DFT results

Cu2CdSiS2Se2(110) slab (Fmm2, #42), 8.3 Å thick film by HSE06 => ionisation energy 6.12 eV